Computed values

We ran GGA-PBE on the (101̄0) surface plane of ZrN in P6₃/mmc (11.0 Å thick) and found that its computed energy gap is 0.00 eV. As measured, bulk ZrN (NaCl type, Fm-3m) has a band gap of 0 eV (a metal, no gap).
We ran GGA-PBE on Au₃AlGa₂Te₆ in Cm and found that its DOS near E_F (about ±0.4 eV) is 0.276 states/eV per atom.
We ran HSE03 on Ruddlesden–Popper Ba₃Zr₂O₇ and found that its computed widest DOS gap near the Fermi level E_F is 4.439 eV and its computed energy separation between the highest filled and lowest empty states is 4.439 eV.
When Si is calculated with GW (G0W0@PBE), the computed energy gap is 1.04 eV. In the lab, Si (Fd-3m) shows a band gap of 1.12 eV (298 K, undoped).
When ZrPtS₂Se₂ in Pm is calculated with PBE+D3(BJ) (remark: doubtful: the gap is so narrow that the bands may be inverted), the hole eff. mass (directional harmonic avg.) is 0.646 mₑ.
We ran GGA-PBEsol on the (100) surface of Zn5S4Se in Imm2 (5.7 Å film) and found that its E_vac − E_CBM is 3.71 eV.
We ran GGA-PBE on MnP-type PdGe in Pnma and found that its DOS near E_F (about ±0.2 eV) is 0.289 states/eV per atom.
When a sheet of MoSeTe in P-3m1 (1 layer) is calculated with rev-vdW-DF2 (remark: doubtful), the E_vac − E_CBM is 3.64 eV.
When the (010) surface plane of Al₃AsSb₂ in Imm2 (19.1 Å thick) is calculated with rSCAN, the E_vac − E_CBM is 4.29 eV.
When MnFe3 in Cmmm is calculated with TPSS, the DOS near E_F (about ±0.4 eV) is 1.028 states/eV per atom, the spin polarisation near the Fermi level is 40.50 % and the maximum spin magnetic moment on a single atom is 2.282 Bohr magnetons.
We ran PBE+D3(BJ) on a neutral Li interstitial in wurtzite GaAs in P63mc (36-atom cell, Ga-rich) (remark: doubtful: it includes the strain energy of another functional's geometry) and found that its energy of formation is 0.29 eV.
We ran rSCAN on Ti substituting for Sn in Cs2SnI6 in Fm-3m (1 in 4) (remark: doubtful: it includes the strain energy of another functional's geometry) and found that its substitutional energy is -2.32 eV.
When the (100) surface plane of Li₂AgF₆ in P4₂/mnm (9.5 Å thick) is calculated with GGA-PBEsol, the ionization potential (IP) is 8.81 eV.
When InGa₂Al₃P₆ in P31m is calculated with HSE03 (remark: doubtful: it includes the strain energy of another functional's geometry), the energy relative to the composition-weighted average of InAlP₂ and GaAlP₂ in their P3m1 forms is -4.050 meV atom⁻¹.
We ran GGA-PBEsol on LaGa6 in P4/nbm and found that its cell volume per atom is 19.5 Å³ per atom.
We ran HSE06@PBE on AgInGe2O6 in R-3 and found that its computed smallest direct gap is 2.871 eV.
When a substitutional Bi impurity at the Mo site (Bi_Mo) in ordered W₀.₅Mo₀.₅S₀.₅Te₁.₅ in P3m1 (substitution level 1/4) is calculated with DFT-LDA (remark: doubtful: it includes the strain energy of another functional's geometry), the substitutional energy is 3.41 eV.
When the (11-20) surface of In2GaAl2Sb5 in R3m (9.0 Å film) is calculated with GGA-PBE, the surface formation energy is 0.41 J m-2.
When a substitutional Sb impurity at the Mo site (Sb_Mo) in TaMoS₃Se in P3m1 (substitution level 1/4) is calculated with PBE+D3(BJ), the a is 3.340 angstrom, the lattice constant c is 12.07 angstrom, the ⟨d⟩ from the doped site to its 6 NNs is 2.578 angstrom and the relative variation of the volume per atom is 4.061 %.
We ran GGA-PBE on the (11-20) surface of AuAg in P-6m2 (5.7 Å film) (remark: doubtful) and found that its DOS near E_F (about ±0.2 eV) is 0.357 states/eV per atom.
We ran GGA-PBEsol on Ga substituting for Si in β-MoSi2 in P6222 (1 in 18) and found that its a is 4.596 angstrom, its lattice constant c is 6.546 angstrom, its ⟨d⟩ from the doped site to its 10 NNs is 2.633 angstrom and its relative variation of the volume per atom is 0.651 %.
When the (001) surface plane of zabuyelite (Li₂CO₃) (8.7 Å thick) is calculated with RPBE, the ionization potential (IP) is 5.86 eV.
We ran optB88-vdW on Y2Al3In3N8 in Cmm2 (remark: doubtful: it includes the strain energy of another functional's geometry) and found that its E_f is -0.96 eV atom⁻¹.
When ordered Zn₀.₁Cd₀.₁Hg₀.₈S in C222 is calculated with GGA-PBE, the energy relative to the composition-weighted average of CdHg₄S₅ and ZnHg₄S₅ in their I4̄m2 forms is -1.849 meV atom⁻¹.
We ran MACE-MPA-0 (machine-learned potential) on NaGaSiGeO₆ in C2 and found that its cell volume per atom is 11.5 Å³ per atom.
When the (001) surface plane of ordered Si₀.₅Ge₀.₅ in C2/c (H-terminated 5.6 Å slab) is calculated with GGA-PBEsol, the surface formation energy with respect to the bulk and H₂ molecules is 0.433 J m-2.
When the (100) surface plane of alpha-CdSO₄ in Pmn2₁ (13.2 Å thick) is calculated with GGA-PBEsol, the ionization potential (IP) is 7.61 eV.
When the (010) surface of Ga2AlN3 in Imm2 (19.1 Å film) is calculated with revPBE (remark: doubtful: it includes the strain energy of another functional's geometry), the surface formation energy is 1.72 J m-2.
When ZrTiC2 in R-3m is calculated with LAK, the DOS near E_F (about ±0.4 eV) is 0.136 states/eV per atom.
We ran r²SCAN on a free-standing 2D crystal of ordered W₀.₅Mo₀.₅SSe (in-plane strain ε_xx = ε_yy = +2.25%) and found that its E_vac − E_CBM is 4.21 eV.
When the (112̄0) surface plane of CoFe in P6̄m2 (7.4 Å thick) is calculated with MEAM (force field), the surface formation energy is 2.30 J m-2.
We ran GGA-PBE on a neutral vacant Be site (Va_Be) (12-fold site) in Be₄CuAl in Cm ((110)-oriented, in-plane biaxial strain of -4.5%, supercell size 36 atoms) and found that its DOS near E_F (about ±0.4 eV) is 0.186 states/eV per atom.